{"compound": "HfNb3O6", "space_group": "R-3", "system": "Br substituting for O (3-fold site), 1 in 24", "method": "DFT (PBEsol)", "substitution energy E_sub [eV]": 4.8}
{"compound": "RhIrAl4", "space_group": "P4/mmm, No. 123", "system": "Ru on the Rh site, 1/4 substitution", "method": "DFT (PBEsol)", "substitution energy E_sub [eV]": 0.5}
{"compound": "silicon(IV) oxide (SiO2)", "space_group": "P-1, No. 2", "system": "Mg on the Si site (site 2 of 2), 1/12 substitution", "method": "HSE06 hybrid DFT", "remark": "doubtful: it includes the strain energy of another functional's geometry", "substitution energy E_sub [eV]": 7.6}
{"compound": "MgZrPtPd", "space_group": "F-43m, No. 216", "system": "Cu on the Mg site, 1/8 substitution", "method": "HSE06 hybrid DFT", "substitution energy E_sub [eV]": 0.9}